optB88-vdW predicts that TiNbSnC in P-3m1 has a calculated E_gap of 0.0 eV.
GW (G₀W₀@HSE06) gives CaCu2Se2 in P-3m1 a calculated E_gap of 1.8 eV.